Task: estimate the DFT-LDA result for a (1 0 0) slab of monoclinic FeCo2Ni3 [C2/m, no. 12] (8.0-Å-thick slab).
Answer: DOS near EF (about ±0.2 eV) 1.178 states/eV per atom, electron spin polarization in an energy window around EF -73.52 % and maximum local spin moment 2.712 Bohr magnetons

Q: What does DFT (PBE) give for NiAs-type PtSb?
A: The DOS near EF (about ±0.2 eV) is 0.477 states/eV per atom and the mean Fermi velocity ⟨vF⟩ is 7.473 10⁵ m/s.

Q: What does DFT (PBE) give for a (10-10) slab of anti-NiAs-type NbN (5.2-Å-thick slab)?
A: The DOS near EF (about ±0.2 eV) is 0.782 states/eV per atom.

Q: What does DFT (PBEsol) give for a (11-20) slab of hexagonal CoAg [P-6m2, no. 187] (9.3-Å-thick slab)?
A: The DOS near EF (about ±0.2 eV) is 1.198 states/eV per atom and the maximum local spin moment is 1.794 Bohr magnetons.

Task: estimate the rVV10 result for a sheet of MnPSe3 [C2/m] (2 layers) (remark: not the ground state).
Answer: DOS near EF (about ±0.2 eV) 0.273 states/eV per atom, electron spin polarization in an energy window around EF 28.52 % and maximum local spin moment 4.239 Bohr magnetons

Task: estimate the DFT (PBEsol) result for the (010) surface of Ga3AsBi2 [Imm2] (19.4 Å film).
Answer: DOS near EF (about ±0.2 eV) 0.043 states/eV per atom

Q: What does rev-vdW-DF2 give for tetragonal YPbPS [P4/mmm, no. 123]?
A: The DOS near EF (about ±0.2 eV) is 0.055 states/eV per atom.

Q: What does WC give for NbVC [P3m1]?
A: The DOS near EF (about ±0.2 eV) is 0.586 states/eV per atom and the mean Fermi velocity ⟨vF⟩ is 2.413 10⁵ m/s.

Q: What does r2SCAN meta-GGA give for a (1 0 1) slab of tetragonal AgAu [P4/mmm, no. 123] (7.0-Å-thick slab)?
A: The DOS near EF (about ±0.2 eV) is 0.252 states/eV per atom.

Task: estimate the r2SCAN meta-GGA result for a (11-20) slab of rhombohedral HfZrCN [R3m, no. 160] (4.9-Å-thick slab).
Answer: DOS near EF (about ±0.2 eV) 0.325 states/eV per atom

Task: estimate the DFT-LDA result for a (1 1 0) slab of tetragonal PtNiGeSi [P4mm, no. 99] (7.1-Å-thick slab).
Answer: DOS near EF (about ±0.2 eV) 0.359 states/eV per atom

Q: What does rev-vdW-DF2 give for the (100) surface of LaCu2Ge2 [I4/mmm] (6.4 Å film)?
A: The DOS near EF (about ±0.2 eV) is 0.570 states/eV per atom.